Computed values

- cubic lead titanium oxide: HSEsol theoretical E_gap 2.71 eV
- monoclinic indium gallium aluminum antimonide In2Ga3AlSb6 [Cm]: GGA-PBE theoretical E_gap 0.00 eV